glassy silicon aluminum oxynitride (Al/(Si+Al) = 0.07, N/(N+O) = 0.48) / r2SCAN with HSE06's shift (remark: a learned potential made the glass) / theoretical optical band gap (Tauc) 4.88 eV / index of refraction at 633 nm 1.744
glassy Ag$_{0.15}$As$_{0.31}$Se$_{0.54}$ / r2SCAN with HSE06's shift (remark: a learned potential made the glass; this method failed a lab check: Tauc gap, between like materials) / theoretical optical band gap (Tauc) 1.22 eV
glassy Si$_{0.77}$La$_{0.23}$O$_{1.89}$ / r2SCAN meta-GGA (remark: a learned potential made the glass) / static relative permittivity ε$_{r}$ 8.03
glassy Ge$_{0.24}$As$_{0.46}$S$_{0.3}$ / r2SCAN+rVV10 (remark: a learned potential made the glass) / volumetric mass density 4.017 g/cc / Young's modulus (Y) 30.6 GPa / average coordination number Z 2.93 / average bond length d$_{avg}$ 2.392 angstrom / ΔE$_{form}$ -0.0532 eV/atom
glassy Ge$_{0.17}$As$_{0.37}$Sb$_{0.15}$Te$_{0.31}$ / r2SCAN with HSE06's shift (remark: a learned potential made the glass) / index of refraction at 1550 nm 4.582
glassy Si$_{0.65}$B$_{0.18}$Al$_{0.17}$O$_{1.825}$ / r2SCAN meta-GGA (remark: a learned potential made the glass) / static relative permittivity ε$_{r}$ 4.16
glassy In$_{0.42}$Sn$_{0.27}$Ge$_{0.18}$Zr$_{0.13}$O$_{1.79}$ / r2SCAN meta-GGA (remark: a learned potential made the glass) / static relative permittivity ε$_{r}$ 15.9
amorphous Sb36Te42Se22 / r2SCAN with HSE06's shift (remark: a learned potential made the glass) / index of refraction at 1550 nm 4.487
glassy Zr$_{0.31}$Al$_{0.29}$Hf$_{0.23}$Ta$_{0.17}$O$_{1.94}$ / r2SCAN+rVV10 (remark: a learned potential made the glass) / volumetric mass density 6.429 g/cc / Young's modulus (Y) 127 GPa / mean cationic coordination number ⟨CN⟩ 5.83 / average bond length d$_{avg}$ 2.029 angstrom / ΔE$_{form}$ -3.43 eV/atom
glassy Sn$_{0.56}$Ga$_{0.3}$Zn$_{0.09}$In$_{0.05}$O$_{1.735}$ / r2SCAN+rVV10 (remark: a learned potential made the glass) / volumetric mass density 6.344 g/cc / Young's modulus (Y) 129 GPa / mean cationic coordination number ⟨CN⟩ 5.50 / average bond length d$_{avg}$ 2.031 angstrom / ΔE$_{form}$ -1.81 eV/atom
amorphous Si73La15B12 oxide / r2SCAN+rVV10 (remark: a learned potential made the glass) / volumetric mass density 2.957 g/cc / Young's modulus (Y) 59.0 GPa / mean cationic coordination number ⟨CN⟩ 4.25 / average bond length d$_{avg}$ 1.801 angstrom / ΔE$_{form}$ -3.03 eV/atom
glassy Ag$_{0.13}$Ge$_{0.19}$Sb$_{0.38}$Te$_{0.3}$ / r2SCAN+rVV10 (remark: a learned potential made the glass) / volumetric mass density 6.281 g/cc / Young's modulus (Y) 34.6 GPa / average coordination number Z 3.64 / average bond length d$_{avg}$ 2.813 angstrom / ΔE$_{form}$ 0.0792 eV/atom
a-Zr$_{0.44}$Ni$_{0.21}$W$_{0.2}$Mg$_{0.15}$ / r2SCAN meta-GGA (remark: a learned potential made the glass) / volumetric mass density 8.266 g/cc / average coordination number Z 12.2 / average bond length d$_{avg}$ 2.976 angstrom / ΔE$_{form}$ 0.0606 eV/atom
glassy Si$_{0.76}$Ba$_{0.17}$B$_{0.07}$O$_{1.79}$ / r2SCAN meta-GGA (remark: a learned potential made the glass) / static relative permittivity ε$_{r}$ 5.71
amorphous Si65Al35 oxynitride with 24% N / r2SCAN with HSE06's shift (remark: a learned potential made the glass) / theoretical optical band gap (Tauc) 5.89 eV / index of refraction at 633 nm 1.685
glassy hafnium aluminum zirconium oxynitride (Al/(Hf+Al+Zr) = 0.18, Zr/(Hf+Al+Zr) = 0.14, N/(N+O) = 0.18) / r2SCAN+rVV10 (remark: a learned potential made the glass) / volumetric mass density 8.365 g/cc / Young's modulus (Y) 164 GPa / mean cationic coordination number ⟨CN⟩ 6.01 / average bond length d$_{avg}$ 2.090 angstrom / ΔE$_{form}$ -3.25 eV/atom